{"compound": "tetragonal CrCo₃", "space_group": "I4/mmm", "system": "-0.5% biaxial strain in the (001) plane", "method": "MEAM (force field)", "strain energy [meV per atom]": 0.381, "mean in-plane stress (negative in compression) [GPa]": -1.102}